Computed values

Within DFT (r2SCAN), rhombohedral OsRaF6 (R-3m) is found to have an average partial charge on radium by Bader partitioning of 1.82 e, an average partial charge on osmium by Bader partitioning of 2.33 e and an average partial charge on fluorine by Bader partitioning of -0.69 e.
Within DFT (r2SCAN), tetragonal Ni5ZrSi (P4/mmm) is found to have an average partial charge on zirconium by Bader partitioning of 1.58 e, an average partial charge on nickel by Bader partitioning of -0.43 e and an average partial charge on silicon by Bader partitioning of 0.56 e.
Within DFT (r2SCAN), hexagonal RhTi6P2 (P-62m) is found to have an average partial charge on titanium by Bader partitioning of 1.09 e, an average partial charge on rhodium by Bader partitioning of -2.46 e and an average partial charge on phosphorus by Bader partitioning of -2.03 e.
Within r2SCAN+rVV10, monoclinic Sn4SiAs6 (Cc) is found to have an average partial charge on tin by Bader partitioning of 0.71 e, an average partial charge on silicon by Bader partitioning of 1.44 e and an average partial charge on arsenic by Bader partitioning of -0.71 e.
cubic PtNi4Ti (F-43m) was studied in DFT (r2SCAN), where its average partial charge on titanium by Bader partitioning equals 1.61 e, its average partial charge on nickel by Bader partitioning equals -0.18 e and its average partial charge on platinum by Bader partitioning equals -0.90 e.
monoclinic ZrCe2Cs3S6 (C2/m) was studied in r2SCAN+rVV10, where its average partial charge on cesium by Bader partitioning equals 0.75 e, its average partial charge on cerium by Bader partitioning equals 1.83 e, its average partial charge on zirconium by Bader partitioning equals 2.11 e and its average partial charge on sulfur by Bader partitioning equals -1.34 e.
cubic IrMnTiHf (F-43m) was studied in DFT (r2SCAN), where its average partial charge on hafnium by Bader partitioning equals 1.54 e, its average partial charge on titanium by Bader partitioning equals 1.44 e, its average partial charge on manganese by Bader partitioning equals -0.52 e and its average partial charge on iridium by Bader partitioning equals -2.46 e.
Within DFT (r2SCAN), tetragonal CuLi2NaH4 (I-42m) is found to have an average partial charge on sodium by Bader partitioning of 0.83 e, an average partial charge on lithium by Bader partitioning of 0.87 e, an average partial charge on copper by Bader partitioning of 0.11 e and an average partial charge on hydrogen by Bader partitioning of -0.67 e.
hexagonal In3Pt2La3 (P-62m) was studied in DFT (r2SCAN), where its average partial charge on lanthanum by Bader partitioning equals 1.47 e, its average partial charge on platinum by Bader partitioning equals -1.55 e and its average partial charge on indium by Bader partitioning equals -0.44 e.
monoclinic SnAu11Sr (C2/m) was studied in DFT (r2SCAN), where its average partial charge on strontium by Bader partitioning equals 1.52 e, its average partial charge on gold by Bader partitioning equals -0.22 e and its average partial charge on tin by Bader partitioning equals 0.87 e.
Within DFT (r2SCAN), orthorhombic MgScY2 (Imm2) is found to have an average partial charge on magnesium by Bader partitioning of -1.18 e.
Within r2SCAN+rVV10, orthorhombic SmRb5O4 (Pmmn) is found to have an average partial charge on rubidium by Bader partitioning of 0.79 e, an average partial charge on samarium by Bader partitioning of 1.93 e and an average partial charge on oxygen by Bader partitioning of -1.47 e.